HSE06 gives R-Nb$_{2}$O$_{5}$ a calculated least direct gap of 4.54 eV, a calculated band gap with spin-orbit coupling of 3.86 eV, a density of 4.53 g/cm³ and an energy above competing phases of -74 meV/atom. Experiment gives Nb2O5 (orthorhombic, Pbam) a band gap of 3.5 eV. Experiment gives Nb2O5 (phase not stated) a band gap of 3.4 eV (n-type) and a density of 4.47 g/cm³ (given as specific gravity).

r2SCAN gives ordered Rb$_{0.25}$Li$_{0.75}$O (No. 12) a density of 2.26 g/cm³, an energy above competing phases of 166 meV/atom and a cohesive energy of 3.42 eV/atom.